Computed values

## Mg3Rh4Sn (R-3m)
DFT-r2SCAN results
mean Bader charge (Mg): 1.59 e
mean Bader charge (Rh): -1.34 e
mean Bader charge (Sn): 0.58 e

## triclinic MoSe<sub>4</sub>Br (P-1)
r2SCAN+rVV10 results
electron density of states mass: 1.3 m_e
effective density of conduction states at 300 K: 3.8e+19 per cm³
distance to the next conduction band: 0.43 eV
hole mass: 1.7 m_e
hole density of states mass: 2.2 m_e
effective density of valence states at 300 K: 8.3e+19 per cm³

## cubic SnGaRhRu (F-43m)
DFT-r2SCAN results
states at Fermi level with spin-orbit coupling: 0.37 per eV per atom

## monoclinic MoRbCl<sub>6</sub> (C2/c)
r2SCAN+U+rVV10 results
mean electron mass: 3.90 m_e

## monoclinic SnHgAg<sub>2</sub>Te<sub>3</sub>S (Cm)
GW (G0W0 from HSE06) results
calculated least direct gap: 0.73 eV
quasiparticle weight at valence top: 0.75
quasiparticle weight at conduction bottom: 0.76
calculated band gap with spin-orbit coupling: 0.59 eV
calculated least direct gap with spin-orbit coupling: 0.61 eV

## ZrS2IBr (P-1)
r2SCAN+rVV10 results
hole mass (at 10° from [10−1]): 1.3 m_e
hole mass (at 17° from [011]): 2.0 m_e
hole mass (at 21° from [1−11]): 8.4 m_e

## monoclinic BiAgSr<sub>2</sub>S<sub>4</sub> (P2/m)
DFT-HSE06 results
calculated band gap: 1.8 eV

## trigonal Ru<sub>3</sub>WSc<sub>2</sub> (P-3m1)
DFT-r2SCAN results
absorption of a small sphere in water (400 to 700 nm): 8.4 μm²/μm³
absorption of a small sphere in water (700 to 1350 nm): 3.3 μm²/μm³

## Mg2RhPd2Zn5 (P4/mbm)
DFT-r2SCAN results
permittivity at 633 nm (ε1): -0.30
permittivity at 633 nm (ε2): 20

## SrMnO3 (Pm-3m)
r2SCAN+U results
energy above hull: 40 meV/atom
density: 5.78 g/cm³

## orthorhombic Zn<sub>2</sub>Ir<sub>3</sub>Ti (Cmmm)
DFT-r2SCAN results
shear modulus: 109 GPa
Young's modulus: 285 GPa
Poisson ratio: 0.30
density: 15.1 g/cm³
hydrostatic bulk modulus: 241 GPa
universal anisotropy index: 0.36

## TbFe4Al9Si6 (P42/nmc, No. 137)
DFT-r2SCAN results
resistivity times mean free path along worst axis: 464 ×10⁻¹⁶ Ω m²